monoclinic Zr₃Sn₂Se₈ (space group C2/m, no. 12) by r2SCAN+rVV10 => n(Zr 4d) per atom summed over filled states 2.7, n(Sn 5s) per atom summed over filled states 1.9, VBM-referenced center of mass of the occupied Sn 5s partial DOS -5.77 eV, n(Sn 5p) per atom summed over filled states 1.6, n(Se 4p) per atom summed over filled states 4.6, VBM-referenced center of mass of the occupied Se 4p partial DOS -2.74 eV
tetragonal MgPd₄PtAs (space group P4/mmm, no. 123) by DFT (r2SCAN) => n(As 4p) per atom summed over filled states 3.4, DOS-weighted average of E − E_F over occupied As 4p states -4.65 eV
orthorhombic KSr₂PuO₅ (space group Immm, no. 71) by r2SCAN+U => n(K 3p) per atom summed over filled states 6.0, VBM-referenced center of mass of the occupied K 3p partial DOS -13.21 eV, n(Pu 6d) per atom summed over filled states 1.6, VBM-referenced center of mass of the occupied Pu 6d partial DOS -3.01 eV, n(Pu 5f) per atom summed over filled states 4.7, VBM-referenced center of mass of the occupied Pu 5f partial DOS -1.42 eV
CuTiPSe5 (space group P-1) by r2SCAN+rVV10 => n(Cu 3d) per atom summed over filled states 9.7, VBM-referenced center of mass of the occupied Cu 3d partial DOS -2.53 eV, n(Ti 3d) per atom summed over filled states 2.7, VBM-referenced center of mass of the occupied Ti 3d partial DOS -2.68 eV, n(P 3p) per atom summed over filled states 2.9, n(Se 4p) per atom summed over filled states 4.4
trigonal PbNiUO₆ (space group P312, no. 149) by r2SCAN+U => n(Pb 6s) per atom summed over filled states 1.0, VBM-referenced center of mass of the occupied Pb 6s partial DOS -7.18 eV, n(Pb 6p) per atom summed over filled states 0.8, VBM-referenced center of mass of the occupied Pb 6p partial DOS -3.90 eV, n(Ni 3d) per atom summed over filled states 8.2, VBM-referenced center of mass of the occupied Ni 3d partial DOS -2.66 eV
tetragonal Ca₂Pt₄SnGe₃ (space group P4̄m2, no. 115) by DFT (r2SCAN) => n(Pt 5d) per atom summed over filled states 9.1, DOS-weighted average of E − E_F over occupied Pt 5d states -3.84 eV, n(Sn 5s) per atom summed over filled states 1.4, DOS-weighted average of E − E_F over occupied Sn 5s states -8.08 eV, n(Sn 5p) per atom summed over filled states 2.8, DOS-weighted average of E − E_F over occupied Sn 5p states -3.92 eV
tetragonal LaAgAuAl₂ (space group I4̄m2, no. 119) by DFT (r2SCAN) => n(La 5d) per atom summed over filled states 2.2, DOS-weighted average of E − E_F over occupied La 5d states -1.96 eV, n(La 4f) per atom summed over filled states 0.1, DOS-weighted average of E − E_F over occupied La 4f states -1.76 eV, n(Ag 4d) per atom summed over filled states 9.7, DOS-weighted average of E − E_F over occupied Ag 4d states -5.36 eV
rhombohedral ZrMoC₂ (space group R3̄m, no. 166) by DFT (r2SCAN) => n(Zr 4d) per atom summed over filled states 2.8, n(Mo 4d) per atom summed over filled states 4.8, n(C 2p) per atom summed over filled states 3.3, DOS-weighted average of E − E_F over occupied C 2p states -4.18 eV
orthorhombic Ba₂Rh₅As₄ (space group Fmmm, no. 69) by DFT (r2SCAN) => n(As 4p) per atom summed over filled states 3.6, DOS-weighted average of E − E_F over occupied As 4p states -4.31 eV
tetragonal KNaOsO₄ (space group I4̄, no. 82) by DFT (r2SCAN) => n(K 3p) per atom summed over filled states 6.0, VBM-referenced center of mass of the occupied K 3p partial DOS -12.93 eV, n(Os 5d) per atom summed over filled states 5.1, VBM-referenced center of mass of the occupied Os 5d partial DOS -5.37 eV, n(O 2p) per atom summed over filled states 4.8, VBM-referenced center of mass of the occupied O 2p partial DOS -3.68 eV
Y2MnPt3Al4 (space group P-4m2) by DFT (r2SCAN) => n(Y 4d) per atom summed over filled states 2.0, DOS-weighted average of E − E_F over occupied Y 4d states -2.46 eV, n(Mn 3d) per atom summed over filled states 5.6, DOS-weighted average of E − E_F over occupied Mn 3d states -3.06 eV, n(Pt 5d) per atom summed over filled states 9.0, DOS-weighted average of E − E_F over occupied Pt 5d states -3.99 eV
monoclinic Ti₂Nb₈Mo (space group C2/m, no. 12) by DFT (r2SCAN) => n(Ti 3d) per atom summed over filled states 2.8, DOS-weighted average of E − E_F over occupied Ti 3d states -1.24 eV, n(Nb 4d) per atom summed over filled states 4.3, DOS-weighted average of E − E_F over occupied Nb 4d states -1.72 eV, n(Mo 4d) per atom summed over filled states 5.3, DOS-weighted average of E − E_F over occupied Mo 4d states -1.94 eV
orthorhombic Sr₂ZnIn₃ (space group Pmm2, no. 25) by DFT (r2SCAN) => n(Zn 3d) per atom summed over filled states 10, DOS-weighted average of E − E_F over occupied Zn 3d states -7.45 eV, n(In 5s) per atom summed over filled states 1.3, DOS-weighted average of E − E_F over occupied In 5s states -5.74 eV, n(In 5p) per atom summed over filled states 2.8, DOS-weighted average of E − E_F over occupied In 5p states -2.03 eV
BaAu8Zn4 (space group I4/mmm) by DFT (r2SCAN) => n(Ba 5p) per atom summed over filled states 6.0, DOS-weighted average of E − E_F over occupied Ba 5p states -13.33 eV, n(Au 5d) per atom summed over filled states 9.8, DOS-weighted average of E − E_F over occupied Au 5d states -4.66 eV, n(Zn 3d) per atom summed over filled states 10, DOS-weighted average of E − E_F over occupied Zn 3d states -7.83 eV
orthorhombic C₁₄H₉CuN₆S (space group Ama2, no. 40) by r2SCAN+rVV10 => n(Cu 3d) per atom summed over filled states 9.6, VBM-referenced center of mass of the occupied Cu 3d partial DOS -1.16 eV, n(C 2p) per atom summed over filled states 2.4, VBM-referenced center of mass of the occupied C 2p partial DOS -6.32 eV, n(N 2p) per atom summed over filled states 3.4, VBM-referenced center of mass of the occupied N 2p partial DOS -5.19 eV
tetragonal HfNi₆Sn (space group P4/mmm, no. 123) by DFT (r2SCAN) => n(Hf 5d) per atom summed over filled states 3.3, DOS-weighted average of E − E_F over occupied Hf 5d states -3.16 eV, n(Ni 3d) per atom summed over filled states 8.9, DOS-weighted average of E − E_F over occupied Ni 3d states -1.91 eV, n(Sn 5s) per atom summed over filled states 1.4, DOS-weighted average of E − E_F over occupied Sn 5s states -8.67 eV
Mg2Ge (space group P4/nmm) by DFT (r2SCAN) => n(Ge 4s) per atom summed over filled states 1.7, DOS-weighted average of E − E_F over occupied Ge 4s states -8.46 eV, n(Ge 4p) per atom summed over filled states 4.4, DOS-weighted average of E − E_F over occupied Ge 4p states -2.41 eV
monoclinic Tl₃Cd₂PaSe₆ (space group C2/m, no. 12) by r2SCAN+rVV10 => n(Tl 6s) per atom summed over filled states 1.9, VBM-referenced center of mass of the occupied Tl 6s partial DOS -4.37 eV, n(Tl 6p) per atom summed over filled states 1.0, n(Cd 4d) per atom summed over filled states 10, VBM-referenced center of mass of the occupied Cd 4d partial DOS -8.19 eV, n(Pa 6d) per atom summed over filled states 2.7
tetragonal NbPd₂Al₃ (space group P4/mmm, no. 123) by DFT (r2SCAN) => n(Nb 4d) per atom summed over filled states 4.4, DOS-weighted average of E − E_F over occupied Nb 4d states -2.19 eV, n(Pd 4d) per atom summed over filled states 9.4, DOS-weighted average of E − E_F over occupied Pd 4d states -4.12 eV, n(Al 3p) per atom summed over filled states 2.2, DOS-weighted average of E − E_F over occupied Al 3p states -3.94 eV
cubic Rb₄CdU₃O₁₂ (space group Im3̄m, no. 229) by DFT (r2SCAN) => n(U 5f) per atom summed over filled states 2.5, VBM-referenced center of mass of the occupied U 5f partial DOS -1.84 eV, n(O 2p) per atom summed over filled states 4.7, VBM-referenced center of mass of the occupied O 2p partial DOS -1.94 eV
monoclinic NiNTe (space group P2₁/c, no. 14) by r2SCAN+rVV10 => n(Ni 3d) per atom summed over filled states 8.9, DOS-weighted average of E − E_F over occupied Ni 3d states -2.05 eV, n(N 2p) per atom summed over filled states 3.1, DOS-weighted average of E − E_F over occupied N 2p states -7.47 eV, n(Te 5s) per atom summed over filled states 1.8, DOS-weighted average of E − E_F over occupied Te 5s states -11.95 eV
monoclinic Na₃(NO₃)(SO₄)·H₂O (space group P2₁/m, no. 11) by r2SCAN+rVV10 => n(O 2p) per atom summed over filled states 4.8, VBM-referenced center of mass of the occupied O 2p partial DOS -2.79 eV
tetragonal MgAu₂Zn₄ (space group P4₂/mnm, no. 136) by DFT (r2SCAN) => n(Au 5d) per atom summed over filled states 9.8, DOS-weighted average of E − E_F over occupied Au 5d states -5.22 eV, n(Zn 3d) per atom summed over filled states 10, DOS-weighted average of E − E_F over occupied Zn 3d states -7.80 eV
MnNi5Pt2 (space group Pbam) by DFT (r2SCAN) => n(Mn 3d) per atom summed over filled states 5.6, DOS-weighted average of E − E_F over occupied Mn 3d states -2.67 eV, n(Ni 3d) per atom summed over filled states 8.8, DOS-weighted average of E − E_F over occupied Ni 3d states -2.06 eV, n(Pt 5d) per atom summed over filled states 9.1, DOS-weighted average of E − E_F over occupied Pt 5d states -3.82 eV